We ran r2SCAN with HSE06 band edges on a F-on-O substitution (F$_\text{O}$) in In1 La1 O4 Sr1 in Pca2$_{1}$ (at (0.17, 0.78, 0.08), Wyckoff 4a) (remark: further charges may be stable) and found that its (+/-) transition level above the valence band is 3.69 eV and its (+/-) transition level below the conduction band is 0.62 eV.

When the (111) surface of Zr3Al2O in P4132 (ending in Al over Zr3O and, on the other side, ending in 3 Al over 3 Zr) is calculated with r2SCAN meta-GGA, the average surface energy is 1.86 J/m² and the mean direction-averaged surface stress (tensile positive) is 1.2 N/m.

When Li on Mg's site in Ba2Mg(BO3)2 in R-3m is calculated with r2SCAN with HSE06 band edges (remark: further charges may be stable), the (0/-) acceptor level above the valence band is 0.95 eV and the (0/-) acceptor level below the conduction band is 5.65 eV.

When a N-on-O substitution (N$_\text{O}$) in Cl1 O3 Se1 Sm1 in Pnma (Wyckoff position 8d at (0.14, 0.58, 0.07)) is calculated with HSE06 hybrid DFT (remark: 4f levels left out), the (3+/2+) triple donor level above the valence band is 0.99 eV, the (3+/2+) triple donor level below the conduction band is 5.06 eV, the (0/-) acceptor level above the valence band is 2.30 eV and the (0/-) acceptor level below the conduction band is 3.74 eV.